First-principles data

Q: What does r2SCAN meta-GGA give for monoclinic SnCa<sub>2</sub>GeSe<sub>4</sub> (space group P2/m) (remark: doubtful)?
A: The mean electronic relative permittivity is 9.126 and the long-wavelength refractive index (mean over directions) is 3.021.

Q: What does r2SCAN meta-GGA give for tetragonal CaNa<sub>2</sub>SbH (space group P4/mmm)?
A: The lattice constant a is 4.644 Å, the lattice constant c is 5.019 Å, the density is 3.203 g/cm³ and the mean distance to the nearest neighbour is 2.552 Å.

Task: estimate the r²SCAN+D3(BJ) result for BiSbSeTe2 (space group P2/m).
Answer: mean distance from Se to its 6 nearest neighbours 3.053 Å

Task: estimate the PET-OMat-S (machine-learned potential) result for rhombohedral Mo<sub>4</sub>Cr (space group R-3m).
Answer: volume 15 Å³/atom